{"compound": "monoclinic In₄Ge₄Si₄AsP₃", "space_group": "Cm, monoclinic", "method": "r2SCAN+rVV10", "lowest optical vibration at Γ [cm⁻¹]": 57, "highest vibration at Γ, with the longitudinal shift [cm⁻¹]": 463, "polar coupling factor 1/ε∞ − 1/ε0": 0.0096}